{"formula": "Al17Zn2Hf4Li", "sg": "Cmmm, no. 65", "xc": "r2SCAN", "density ρ [g/cm3]": 5.52, "formation energy with respect to competing phases [meV/atom]": 42, "cohesive energy per atom [eV atom⁻¹]": 4.07, "density of states at the Fermi level [per eV per atom]": 0.32}
{"formula": "W8MnCu6PbO32", "sg": "C2, no. 5", "xc": "r²SCAN+U", "computed E_gap [eV]": 0.9}
{"formula": "Ni2Ga2Ge", "sg": "P-3m1", "xc": "r2SCAN", "density ρ [g/cm3]": 8.00, "formation energy with respect to competing phases [meV/atom]": 52, "cohesive energy per atom [eV atom⁻¹]": 4.06, "density of states at the Fermi level [per eV per atom]": 0.28}
{"formula": "CuAu6Al2", "sg": "P-62m", "case": "(11-21) surface, slab: large", "xc": "BEEF-vdW, on RPBE's structures", "E_ads(H) from BEEF-vdW [eV]": 0.20, "BEEF-vdW adsorption energy of CO [eV]": -0.33, "BEEF-vdW adsorption energy of H relative to that of CO [eV]": 0.53}